{"compound": "sapphire (alumina)", "system": "complex of a Hf-on-Al substitution and a Zn-on-Al substitution, charge -1, spin 1/2, about C1 symmetry, nucleus: Al with 6 O at 1.85 to 2.00 Å, 3.52 Å from the atom with the most spin", "method": "r²SCAN on HSE06 geometries", "quadrupole coupling eQVzz/h of ²⁷Al [MHz]": -5.06, "net spin on the atom (in its Voronoi cell) [electrons]": 0.005}
{"compound": "2H-aluminum nitride", "system": "complex of a Ga-on-Al substitution and the N self-interstitial, charge +1, spin 1, about Cs symmetry, nucleus: Al with 4 N at 1.85 to 1.90 Å, 1.9 Å from the atom with the most spin", "method": "HSE06", "quadrupole coupling eQVzz/h of ²⁷Al [MHz]": 14.4, "field-gradient asymmetry η": 0.22, "net spin on the atom (in its Voronoi cell) [electrons]": 0.035, "net s spin on the atom (in its PAW sphere) [electrons]": 0.005, "net p spin on the atom (in its PAW sphere) [electrons]": 0.013, "net d spin on the atom (in its PAW sphere) [electrons]": 0.011}
{"compound": "Si2N2O", "space_group": "Cmc21", "system": "Al on Si's site next to B on Si's site, charge +1, spin 3/2, about C1 symmetry, nucleus: Al with 1 O at 1.67 Å and 3 N at 1.79 to 1.90 Å, part of the defect, 1.89 Å from the atom with the most spin", "method": "PBEsol on HSE06 geometries", "quadrupole coupling eQVzz/h of ²⁷Al [MHz]": -8.86, "net spin on the atom (in its Voronoi cell) [electrons]": -0.001}